* In<sub>2</sub>GaPAs<sub>2</sub>(100) in Imm2, 6.3 Å thick: GGA-PBE mean distance to the closest neighbouring atom 2.491 Å, film thickness measured between the outermost atomic centers 4.806 Å, shortest interatomic distance d<sub>min</sub> 2.393 Å
* Al<sub>5</sub>InAs<sub>6</sub>(010) in Cm, 6.1 Å thick: GGA-PBEsol mean distance to the closest neighbouring atom 2.466 Å, film thickness measured between the outermost atomic centers 4.800 Å, shortest interatomic distance d<sub>min</sub> 2.441 Å
* IrO2, (100) film, about 9 Å thick, with Se for the outermost O: GGA-PBE mean distance to the closest neighbouring atom 2.033 Å, thickness between the outermost atoms 9.961 Å, distance from a substituted site to the nearest host atom in the film 2.311 Å
* NbTi(100) in Cmmm, 8.1 Å thick: GGA-PBEsol mean distance to the closest neighbouring atom 2.706 Å, film thickness measured between the outermost atomic centers 6.186 Å, shortest interatomic distance d<sub>min</sub> 2.667 Å
* Al3PN2 in Cmc21, (110) surface, 15.1 Å film: GGA-PBE mean distance to the closest neighbouring atom 1.975 Å, film thickness measured between the outermost atomic centers 14.23 Å, shortest interatomic distance d<sub>min</sub> 1.807 Å
* ZrNbN<sub>2</sub>(11-20) in P-6m2, 7.7 Å thick: GGA-PBE mean distance to the closest neighbouring atom 2.130 Å, film thickness measured between the outermost atomic centers 6.163 Å, shortest interatomic distance d<sub>min</sub> 2.022 Å
* ilmenite-type magnesium titanium trioxide(0001), 18.5 Å thick: GGA-PBEsol mean distance to the closest neighbouring atom 1.894 Å, film thickness measured between the outermost atomic centers 16.57 Å, shortest interatomic distance d<sub>min</sub> 1.838 Å
* KLaC<sub>2</sub>O<sub>6</sub>(100) in Pmn2<sub>1</sub>, 7.7 Å thick: GGA-PBEsol mean distance to the closest neighbouring atom 1.521 Å, film thickness measured between the outermost atomic centers 7.194 Å, shortest interatomic distance d<sub>min</sub> 1.236 Å
* Zn3SSeTe in P3m1, (11-20) surface, 6.1 Å film: GGA-PBE mean distance to the closest neighbouring atom 2.402 Å, film thickness measured between the outermost atomic centers 4.811 Å, shortest interatomic distance d<sub>min</sub> 2.282 Å
* Ga<sub>2</sub>S<sub>2</sub>Te(100) in I4<sub>1</sub>md, 7.2 Å thick: GGA-PBE mean distance to the closest neighbouring atom 2.415 Å, film thickness measured between the outermost atomic centers 7.820 Å, shortest interatomic distance d<sub>min</sub> 2.307 Å
* nickel monoaluminide, (110)-oriented film, ≈8 Å thick, Al → Ti substitution at the outermost Al sites: GGA-PBEsol mean distance to the closest neighbouring atom 2.456 Å, thickness between the outermost atoms 6.459 Å, distance from a substituted site to the nearest host atom in the film 2.500 Å
* yttrium hafnate(010) in C2/m, 4.7 Å thick: GGA-PBEsol mean distance to the closest neighbouring atom 1.995 Å, film thickness measured between the outermost atomic centers 3.289 Å, shortest interatomic distance d<sub>min</sub> 1.928 Å